Simulation summary

In2AlAs3 in P-3m1 by PBEsol → formation energy -0.1 eV atom⁻¹
HgV2O6 in C2/m by PBEsol → formation energy -1.9 eV atom⁻¹
Al3PAs2 in Pmm2 by LDA (remark: doubtful: it includes the strain energy of another functional's geometry) → formation energy -0.5 eV atom⁻¹
ZrCo2BSi in I4mm by LDA → formation energy -0.8 eV atom⁻¹
ordered Mg0.5Hg0.5S0.25Te0.75 in R3m by LDA (remark: doubtful: it includes the strain energy of another functional's geometry) → formation energy -0.5 eV atom⁻¹
Hf2CoN in Cmcm by mBEEF (remark: doubtful: it includes the strain energy of another functional's geometry) → formation energy -1.0 eV atom⁻¹
CuFeI4 in I-4 by HSE06 (remark: not the ground state; doubtful: it includes the strain energy of another functional's geometry) → formation energy -0.5 eV atom⁻¹
Na2YAsO4 in P2/m by HSE06 → formation energy -1.9 eV atom⁻¹
TiTaMnPt in F-43m by AM05 → formation energy -0.4 eV atom⁻¹
LiHfRhSn in F-43m by r2SCAN → formation energy -0.8 eV atom⁻¹
ordered In0.5Ga0.5P in Cm by PET-OMat-S+D3(BJ) (machine-learned potential) → formation energy -0.3 eV atom⁻¹
TaPt2 in Cmcm by MS-B86bl → formation energy -0.8 eV atom⁻¹
Rb2AuBr3Cl in Amm2 by HSE06 → formation energy -1.2 eV atom⁻¹
TiPtSSe3 in Pm by LDA (remark: doubtful: it includes the strain energy of another functional's geometry) → formation energy -0.8 eV atom⁻¹
FrLuTe2 in P63/mmc by MS0 → formation energy -1.4 eV atom⁻¹
SnGe2Br6 in C2/m by r2SCAN+rVV10 → formation energy -0.8 eV atom⁻¹
CuInGe in F-43m by LDA → formation energy 0.2 eV atom⁻¹
ZnSc2Au in Fm-3m by HSE06 → formation energy -0.6 eV atom⁻¹
MgCdZnSe3 in P63mc by PBEsol → formation energy -0.8 eV atom⁻¹
NiAl in P213 by SevenNet-l3i5 (machine-learned potential) → formation energy -0.7 eV atom⁻¹; vs observed: NiAl (Pm-3m): formation enthalpy -117.6 kJ/mol, or -0.60927 eV/atom (298 K)
BaSbBiO6 in P312 by r2SCAN+D3(BJ)-ATM → formation energy -1.8 eV atom⁻¹
ordered Sc2Hf0.5Ti0.5In3 in I4/mmm by TPSS (remark: doubtful: it includes the strain energy of another functional's geometry) → formation energy -0.4 eV atom⁻¹
Ba2PtCu in R3m by r2SCAN → formation energy -0.5 eV atom⁻¹
Ba3Sc2O6 in I4/mmm by vdW-DF-C09 (remark: doubtful: it includes the strain energy of another functional's geometry) → formation energy -3.4 eV atom⁻¹